Computed values

Q: What does RPBE give for Ti substituting for Ni at the coincidence interface of Si-terminated NiSi2(111) with O-terminated α-quartz SiO2(0001) (solute coverage 1 atom per 0.88 nm², 7:4 coincidence cell, 19.1° rotation, SiO2 strained 2.4% and 2.4%) (remark: not checked against measurements; an idealized interface, with no sites tried inside the SiO2; the partner has distorted; the two sides sheared, so it depends on the coverage)?
A: The segregation energy from its most stable form, off the lattice sites beside an empty Ni site, in bulk NiSi2 (negative if bound) (most stable site) is -1.41 eV.